Within PBEsol, Mn4VPtC2 (space group Immm) is found to have a cell volume per atom of 10 Å^3/atom.
A substitutional arsenic impurity at the nitrogen site in Ca₄PdN₂ (space group Cmcm) (with 12.5% arsenic) was studied in HSE06, where its theoretical largest gap near EF equals 0.497 eV and its theoretical HOMO-LUMO gap equals 0.497 eV.
V2Al3 (space group P4/m) was studied in SevenNet-l3i5 (machine-learned potential), where its bulk elastic modulus equals 130 GPa.
A neutral Rb interstitial in Rb2VBr6 (space group Fm-3m) (36-atom cell, from the pure elements) was studied in PBEsol, where its defect formation energy equals -1.6 eV.
Hg₃ZnSe₄ (space group I-42m) was studied in PET-OMat-S (machine-learned potential), where its elastic stiffness constant C44 equals 24.44 GPa, its Poisson's ratio from the Hill-averaged bulk and shear moduli equals 0.333, its longitudinal sound velocity vl (polycrystalline) equals 3.080 km/s, its polycrystalline transverse sound velocity equals 1.542 km/s and its θD^el equals 167.9 K.
V substituting for Sc (site 1 of 2) in Y3ScO6 (space group R-3) (1 in 4) was studied in r2SCAN, where its substitution energy equals 3.0 eV.
Within r²SCAN+rVV10, Ge₃ZnO₄ (space group Pm) is found to have a harmonic average of the effective mass of holes over crystal directions of 0.633 m_0 and a highest zone-center phonon frequency of the computed cell of 660.9 1/cm.
Within r²SCAN+rVV10, AlGaIn₆N₆As₂ (space group Cm) is found to have a theoretical band gap of 0.0 eV.
A substitutional aluminum impurity at the zinc site in Ti₂Pt₃Zn₂ (space group R-3m) (1 out of 8) was studied in mBEEF, where its DOS within ~0.4 eV of EF equals 0.516 states/eV per atom.
A two-dimensional (2D) nanosheet of Bi₃InSb₂Te₉ (space group Cm) (2 monolayers) was studied in rVV10, where its energy of cleavage equals 0.4 J m⁻².
Within LDA, BaPbCa₂SbBiS (space group I4mm) is found to have a ΔEf of -1.1 eV per atom.
Within HSE06, dibarium nitride (10-11) (space group R-3m) (thickness t = 6.7 Å) is found to have a DOS within ~0.2 eV of EF of 0.390 states/eV per atom.